Calculated properties

a-SiO$_2$ with a surface OH coverage of 4.1 per nm², reaction [C8H10O2Si]H* + RuO4 → [C8H10O2Si]ORuO2(OH)* at a full inhibitor layer of trimethoxy(phenyl)silane (bound by SiPh(OMe)3 + H* → SiC8H11O2* + CH4O; 2.1 per nm²), 1.45 nm² periodic slab, gas held at 10 Pa by transition-state theory on r2SCAN+rVV10 (remark: not checked against measurements; one patch of a glass that a learned potential made; the slab has a lower form; with estimated vibrations) -> Arrhenius activation energy of the reaction from the adsorbed state (250 °C) 0.65 eV, log10 of the prefactor of the reaction from the adsorbed state in s⁻¹ (250 °C) 11.3, log10 of the rate constant of the reaction from the adsorbed state in s⁻¹ (250 °C) 5.0, log10 of the reverse rate constant in s⁻¹ (250 °C) -4.9, log10 of the reaction probability per collision (250 °C) -6.4
a-Al$_2$O$_3$ with a surface OH coverage of 7.2 per nm², reaction Mo(CO)6 → Mo(CO)5* + CO at a full inhibitor layer of 1,3-dimethylimidazol-2-ylidene (bound by IMe → IMe*; 0.9 per nm²), 1.11 nm² periodic slab, gas held at 10 Pa by transition-state theory on ωB97M-V//r2SCAN+rVV10 (remark: not checked against measurements; one patch of a glass that a learned potential made; the slab has a lower form; with estimated vibrations) -> Arrhenius activation energy of the reaction from the adsorbed state (250 °C) 1.10 eV, log10 of the rate constant of the reaction from the adsorbed state in s⁻¹ (250 °C) 2.0, log10 of the reverse rate constant in s⁻¹ (250 °C) 6.1, log10 of the reaction probability per collision (250 °C) -6.9